Simulation summary

[r²SCAN with HSE06 band edges] GaAs(001)–CoSi₂ interface (remark: this method failed a lab check: a barrier's change between two contacts on one III–V crystal; this method failed a lab check: a barrier's change between two nitrides or other such compounds on Si or Ge): Schottky barrier height for electrons = 0.64 eV, Schottky barrier height for holes = 0.59 eV
[r²SCAN+rVV10 with HSE06 band edges] Cu(111) on AlF3(11−20) (rhombohedral trifluoride structure): Schottky barrier height for electrons = 1.79 eV
[r²SCAN+rVV10 with HSE06 band edges] In(110)/c-BN(110) stack (remark: this method failed a lab check: a barrier's change between two metals on one substrate): Schottky barrier height for electrons = 2.51 eV, Schottky barrier height for holes = 3.28 eV
[r²SCAN+rVV10 with HSE06 band edges] Ag(111) on Li2O(111) (antifluorite structure): Schottky barrier height for electrons = 4.94 eV